With r²SCAN, we obtain for Ni₈As (I4/mmm) a ρ_calc of 9.29 g cm⁻³, an E_compound − E_competing phases of 46 meV atom⁻¹, a cohesive energy of 4.49 eV per atom and a density of states at the Fermi level of 0.89 per eV per atom.
With r²SCAN, we obtain for an ordered HfGa₁.₅Al₀.₅(130) slab (Cmmm) a vacuum work function of 4.17 eV.
With r²SCAN+rVV10, we obtain for Bi₃RuO₇ (C222₁) a magnetization M of 0.00 Bohr magnetons per atom.
Calculations on Tc₅Co (Cmmm) with r²SCAN yield a ρ_calc of 11.13 g cm⁻³, an E_compound − E_competing phases of 91 meV atom⁻¹, a cohesive energy of 5.91 eV per atom and a density of states at the Fermi level of 0.96 per eV per atom.
Calculations on Oᵢ in Cu₃Co₉O₁₆ (C222) with r²SCAN yield a binding energy of a single interstitial O atom of -1.78 eV, a ΔV on adding one O atom of 9.1 Å^3, a change in total magnetic moment of the cell on adding one O atom of -0.02 μB and a magnitude of the volume change on inserting one O atom of 9.07 Å^3.
Calculations on Ba₄SbCl₅ (Immm) with HSE06 yield a computed lowest direct bandgap of 1.93 eV and a computed band gap with SOC of 1.86 eV.
With r²SCAN, harmonic, we obtain for alpha-niobium(IV) oxide (I4₁/a) a softest optical mode frequency at the Γ point (r2SCAN, negative for an unstable mode) of 72 cm^-1, a max. phonon frequency at q = 0 (r2SCAN, without NAC) of 777 cm^-1, a lowest cell-doubling phonon frequency (r2SCAN, negative if imaginary) of 58 cm^-1, a frequency of the leading phonon instability in r²SCAN (negative, 0 if no mode is unstable) of 0 cm^-1, an ω_max (r2SCAN) of 778 cm^-1 and an avg. phonon freq. (DFT, r2SCAN) of 361 cm^-1.
Calculations on Cu8Ag (I4/mmm) with r²SCAN yield an atomic volume of 12.1 A^3/atom.
Calculations on Li5Ir3 (Fmmm) with r²SCAN yield a ρ_calc of 9.40 g cm⁻³, an E_compound − E_competing phases of 140 meV atom⁻¹, a cohesive energy of 3.81 eV per atom and a density of states at the Fermi level of 0.34 per eV per atom.
Calculations on Ti₄Mo₂Si₅ (Ibam) with r²SCAN yield a formation enthalpy of -0.72 eV per atom.
With r²SCAN, against HSE06's band edges, we obtain for interstitial Ga in Mg2GeO4 (Fd-3m) a trap depth of the deepest defect level, relative to the nearest band edge of 2.36 eV.
Calculations on the (110) surface of Cs3AgSn4 (Pmmn) with r²SCAN+rVV10 (remark: may be polar) yield a surface energy of 0.30 J m-2.
With r²SCAN, we obtain for neutral V_N in CdHf₄N₃ (P6₃/mmc) (N-rich) a defect formation energy of 3.56 eV.
With RPBE, we obtain for a Pd₄B(001) slab (C2/c) a vacuum work function of 4.82 eV.
Calculations on Zn₃In₂Se₆ (R3) with r²SCAN+rVV10 yield a particle flatness (Wulff model) of 1 and a Wulff-shape surface energy Σγ_hkl A_hkl/ΣA_hkl of 0.61 J m-2.
Calculations on InSbS₃ (Pnma) with derived from HSE06, and from the study of doping limits (r²SCAN+rVV10, against HSE06's band edges) yield a separation of the n-type and p-type Fermi-level pinning energies of 1.15 eV.